DFT results

RPBE//rev-vdW-DF2 run on incoming O atom adsorbed on Ir(211) with 5.5 O per nm² already on the surface, periodic surface cell of 1.09 square nanometres (remark: the same calculation in rev-vdW-DF2 missed its lab check on clean surfaces) finished: formation energy (against H2O(g) and H2(g)) = 1.07 eV, change in adsorption energy from the clean surface (positive if weaker) = 1.00 eV
HSE06 run on gallium substituting for aluminum near the interface of amorphous Al2O3 on amorphous InGaZnO4, 0.4 Å into the amorphous Al2O3 from interface 2, at a site bonded to 4 O, Fermi level at the VBM of amorphous InGaZnO4, against α-Ga and fcc Al (remark: one site in one model; a hybrid's energy for a metal is a doubtful reference; not checked against measurements) finished: formation energy (charge 0) = 3.02 eV
rev-vdW-DF2 run on CH3C(N)NC adsorbed on RuAl(110) exposing both Al and Ru atoms (remark: this method missed its lab check) finished: formation energy (against CH4(g), NH3(g) and H2(g)) = 3.26 eV
HISS run on nitrogen substituting for oxygen near the interface of amorphous HfO2 on amorphous InGaZn4O7, 6.5 Å into the amorphous InGaZn4O7 from interface 2, at a site bonded to 1 Ga + 1 In + 2 Zn, Fermi level at the VBM of amorphous InGaZn4O7, against N2 molecules and O2 molecules (remark: one site in one model; includes a wider rearrangement of the stack; not converged with the cell's size; not checked against measurements) finished: formation energy (charge +2) = -0.12 eV, formation energy (charge +1) = 2.50 eV
optB88-vdW//rev-vdW-DF2 run on CH3CHI adsorbed on Mo(110) with a precoverage of 3.6 PF3 nm⁻², periodic surface cell of 1.12 square nanometres (remark: the same calculation in rev-vdW-DF2 missed its lab check on clean surfaces) finished: formation energy (against CH4(g), HI(g) and H2(g)) = 1.79 eV
r²SCAN+rVV10//rev-vdW-DF2 run on NiCl on NiSi2(111) with Si termination and an I precoverage of 6.1 per nm², periodic surface cell of 1.15 square nanometres (remark: the same calculation in rev-vdW-DF2 missed its lab check on clean surfaces; an adsorbed state may be short-lived) finished: formation energy (against Ni(s), HCl(g) and H2(g)) = -0.87 eV, change in adsorption energy from the clean surface (positive if weaker) = 0.55 eV
HSE06 run on H interstitial in amorphous SnO2, mean of 12 sites each with 1 Sn neighbours, EF = E_CBM, ½H2 reference (remark: a learned potential made the glass; not checked against measurements) finished: formation energy (charge -1, counting only the hydride at -1) = 1.63 eV
HSE06+D3(BJ) run on O vacancy in the near-interface region of amorphous Al2O3 on a single MoS2 layer, 3.7 Å deep in amorphous Al2O3 from interface 1, site coordinated to 3 Al, EF = 0 measured from the VBM of 1L MoS2, molecular O2 reference (remark: one site in one model; not checked against measurements) finished: formation energy (charge 0) = 6.85 eV